Simulation summary

(101) surface of α-cristobalite SiO2 with a single-silanol density of 4.9 nm⁻², Xe atom (in FXe; bonded to F, and to O of the surface) of reacted XeF2 (split into FHOXe (with OH from the slab, with no bond to the surface) and F (on Si)), coverage 0.61 per nm²; HSE06 ΔSCF on r²SCAN+rVV10 geometries (remark: its lab check passed, but had no case like this; other products may be lower; less sure, as electrons probably drifted into a level that the hole pulls down); Xe 3d5/2 binding energy (referenced to the vacuum level of the adsorbate-free surface, calibrated to one measured line) 678.31 eV